DFT results

elementary step cyclo[CH(SiH3)CHCHCHCH]* → (Cp)* + SiH3* on Ni/Si-terminated (010) NiSi in the b < a < c axis convention by optB88-vdW//rev-vdW-DF2 (remark: not checked against measurements; a pose with a barely broken bond is lower) → ΔE of reaction with adsorbates at infinite separation -0.05 eV
bare tetragonal SrTiO3(001), SrO-ended, ordered monolayer of the sulfonic acid C12H26O3S (R-SO3H → RSO3* + H*, R = dodecyl, H* on a surface anion), 2.2 molecules/nm², 2 per cell by rev-vdW-DF2 (remark: this kind of calculation missed its lab check; such changes were mostly too negative) → coating-induced vacuum level shift without band bending 0.89 eV
vacuum-separated ZrO2 (101) slab containing 6 cation planes and constructed from the tetragonal structure (space group P42/nmc), indexed on a 3.6 × 3.6 × 5.2 Å cell, with 2 H2O taken up on each face, doped with 2 Y for Zr and 1 O vacancy per 45 Å² cell, dopants in the second cation layer by r2SCAN+rVV10 (remark: not checked against measurements; includes a lasting rearrangement of the host; sensitive to the arrangement of H) → doping-induced shift of the dopant-side vacuum level relative to the far-side vacuum level -0.76 eV
otherwise H-terminated Si0.25Ge0.75(001)-(2×1), band of the wag of H bonded to B and Si (mixed with the motion of the slab's own bonds; twist of BH2 bonded to two Si; one mode per cell) at the reacting site after the step B2H6(g) → BH3* + BH3(g) (at the two atoms of one dimer (bare Si and bare Si)), A_cell = 2.5 nm² by DFT (PBEsol) (remark: not checked against measurements; the product may have lower forms; rough, from few k-points) → integrated IR absorption intensity per cell, summed over both in-plane polarisations 130 km/mol